DFT results

Within vdW-DF-cx, ordered Ba0.2Sr0.4Ca0.4O (C2/m) is found to have a me* of 0.52 m_e.
Within optPBE-vdW, In2CuAgSe4 (I-4) (remark: without LO-TO splitting) is found to have a top zone-centre optical mode of 195 cm-1.
Sn2Ge2S3Se (Cm) was studied in PET-OMat-S (machine-learned potential) (remark: without LO-TO splitting), where its top zone-centre optical mode equals 235 cm-1.
GaRhBa (P4/nmm) was studied in r2SCAN, where its lowest ω_opt(Γ) (< 0 if imaginary) equals 60.14 cm-1.